DFT results

With PBEsol on HSE06 geometries, we obtain for hafnium-site aluminum neighboring hafnium-site tungsten in m-hafnia (charge -1, spin 1, about C1 symmetry, nucleus: Hf with 7 O at 2.04 to 2.25 Å, 3.45 Å from the atom with the most spin) a net spin on the atom (in its Voronoi cell) of 0.011 electrons.

With PBEsol on HSE06 geometries, we obtain for silicon-site phosphorus neighboring silicon-site titanium in 4H-silicon carbide (4H polytype, charge 0, spin 1/2, on the quasi-cubic site of Si and the quasi-cubic site of Si, about C1 symmetry, nucleus: P with 4 C at 1.75 to 1.83 Å, part of the defect, 3.16 Å from the atom with the most spin) a net spin on the atom (in its Voronoi cell) of 0.027 electrons.

Calculations on phosphorus-site gallium in ZB indium(III) phosphide (charge -1, spin 1/2, about C1 symmetry, nucleus: In with 1 Ga at 2.55 Å and 3 P at 2.57 to 2.62 Å, 2.55 Å from the atom with the most spin) with PBEsol on HSE06 geometries yield a net spin on the atom (in its Voronoi cell) of 0.043 electrons.

With HSE06, we obtain for magnesium-site titanium neighboring a missing magnesium atom in periclase (magnesia) (charge -2, spin 1, about C2v symmetry, nucleus: Ti with 6 O at 2.09 to 2.21 Å, part of the defect and with the most spin) a net spin on the atom (in its Voronoi cell) of 1.678 electrons, a net s spin on the atom (in its PAW sphere) of 0.009 electrons, a net p spin on the atom (in its PAW sphere) of 0.011 electrons and a net d spin on the atom (in its PAW sphere) of 1.587 electrons.